Crystal  Space group  Method  Result
Ca3MgAl3Ge2  #189  r2SCAN  calculated electronic band gap 0.00 eV
MgCd3(CO3)4  #148  r2SCAN  effective mass of electrons 0.69 m0